Calculated properties

## RhBa2 in Fm-3m, same cell size and shape as Sr2Rh
hybrid DFT (HSE06) results
remark: without LO-TO splitting
highest phonon wavenumber at q = 0 (without LO–TO splitting): 89 cm-1

## Mn2CoIn in F-43m, -1.5% biaxial strain in the (111) plane
DFT (r2SCAN) results
remark: not the ground state; without LO-TO splitting
highest phonon wavenumber at q = 0 (without LO–TO splitting): 261 cm-1

## InPd4Lu in F-43m, same cell size and shape as LuCu4In
SevenNet-0 (machine-learned potential) results
remark: without LO-TO splitting
highest phonon wavenumber at q = 0 (without LO–TO splitting): 421 cm-1

## AuBSe2 in I-42d
DFT (r2SCAN) results
remark: without LO-TO splitting
highest phonon wavenumber at q = 0 (without LO–TO splitting): 554 cm-1

## GaCuMn in P63/mmc
hybrid DFT (HSE06) results
remark: without LO-TO splitting
highest phonon wavenumber at q = 0 (without LO–TO splitting): 249 cm-1

## HfK2F4BrCl in Cm, under 3 GPa pressure
DFT (r2SCAN) results
remark: without LO-TO splitting
highest phonon wavenumber at q = 0 (without LO–TO splitting): 586 cm-1

## Cd2Cs2BrCl5 in Cm, same cell size and shape as Cs2Pb2BrCl5
DFT-PBEsol results
remark: without LO-TO splitting
highest phonon wavenumber at q = 0 (without LO–TO splitting): 191 cm-1

## CoW2Ta2 in I4/mmm
EAM (force field) results
remark: not the ground state; without LO-TO splitting
highest phonon wavenumber at q = 0 (without LO–TO splitting): 208 cm-1